First-principles data

monoclinic HfO$_2$ (space group P2$_1$/c), (O$_{i}$–Nb$_{Hf}$) defect complex, charge -2, spin 1/2, about C1 symmetry, nucleus: O with 2 Hf at 2.02 to 2.10 Å and 1 Nb at 2.05 Å, 2.05 Å from the atom with the most spin by r²SCAN on HSE06 geometries → ¹⁷O C$_Q$ -1.72 MHz, Voronoi atomic spin population ρ 0.038 electrons
ordered Hf$_{0.5}$Zr$_{0.5}$O$_2$ (space group Pc), Sr$_{Hf}$, polar orthorhombic phase, Hf and Zr in alternate (001) planes, charge -1, spin 1/2, about C1 symmetry, nucleus: O with 2 Hf at 2.04 to 2.14 Å and 1 Zr at 2.16 Å, 4.56 Å from the atom with the most spin by r²SCAN on HSE06 geometries (remark: this charge is never the stable one) → ¹⁷O C$_Q$ 1.32 MHz, Voronoi atomic spin population ρ 0.023 electrons
hafnon (HfSiO$_4$), (P$_{Si}$–F$_{O}$) defect complex, charge -1, spin 1/2, about C1 symmetry, nucleus: O with 1 P at 1.70 Å and 2 Hf at 2.11 to 2.16 Å, 1.7 Å from the atom with the most spin by r²SCAN on HSE06 geometries (remark: this charge is never the stable one) → ¹⁷O C$_Q$ -3.03 MHz, Voronoi atomic spin population ρ 0.119 electrons